Computed values

Crystal, System, Functional, Remark, Result
decomposition of adsorbed Mo(HCl)NCl4 to adsorbed MoNCl4 and HCl over the Mo/N-terminated (001) surface of β-Mo2N, -, RPBE//rev-vdW-DF2, "only an estimate, as no saddle converged; the top lies below the separated reactants or products", transition-state energy relative to the adsorbed reactant -0.04 eV
F diffusion along the Σ5(310)[001] symmetric tilt GB in bcc Mo, -, DFT (PBEsol), the same calculation in r2SCAN missed its lab check, energy of substitutional F relative to the lowest-energy F configuration there 0.87 eV; energy difference between interstitial F and the most stable state of F there 0.00 eV
the reaction COH* → OH* + C* on Co/Si-terminated CoSi(100), -, harmonic transition-state theory on optB88-vdW//rev-vdW-DF2, the same calculation in rev-vdW-DF2 missed its lab check on barriers, log10 of the rate constant of the forward reaction in s⁻¹ at 200 °C 3.2; log10 of the rate constant of the forward reaction in s⁻¹ at 300 °C 4.8; log10 of the rate constant of the forward reaction in s⁻¹ at 400 °C 6.0
the bcc Mo(110) / 4 atomic planes of hcp Re(0001) / bcc Mo(110) junction, "listed from the bottom up, matched at 14:15:14 surface cells, strained by up to 0.9%, each crystal's close-packed rows turned from the last one's by 11° then 11°", LAK + Landauer transport, the same calculation in r2SCAN missed its lab check on sharp joins of pure metals; an idealized interface, "AR 1.41 fΩ m²; ⟨R⟩, average electron reflection probability 61.0 %; Landauer conductance per unit cross-sectional area 0.4327 ×10¹⁵ S/m²"